1. loss of one I atom from adsorbed CH₃CH₂I to the Ru(0001) surface, leaving C₂H₅* and I*, at a CH₂CHCH₂ precoverage of 2.9 per nm², 1.02 nm² surface supercell: harmonic transition-state theory on optB88-vdW//rev-vdW-DF2 (remark: the same calculation in rev-vdW-DF2 missed its lab check on clean surfaces' barriers; the program warned about an electronic state; any barrier to entering the layer is left out) log10 of the reactive sticking coefficient at 300 °C, neglecting site blocking by the layer 0.0